DFT results

We ran LAK on Cl_N in the a-HfO2/a-SiO2 stack between TiN(001) contacts with 1.7 excess O per nm² (in the electrode's outer plane at interface 1 (with the amorphous HfO2), at a site bonded to 5 Ti, 8.6×10¹³ per cm²) (remark: one site in one model; only its sign was checked against measurements) and found that its change in n-type Schottky barrier height, ΔSBH_n (positive with rising EWF) is -0.11 eV.